Computed values

Task: estimate the DFT-r2SCAN result for a (1 1 0)-oriented tetragonal Ru2PtAl4 surface (I4/mmm).
Answer: E_surf 1.88 J/m2

Task: estimate the DFT-r2SCAN result for Na2CaSi (F-43m).
Answer: crystallographic density Dx 1.95 g/cm^3 and cohesive energy 2.37 eV per atom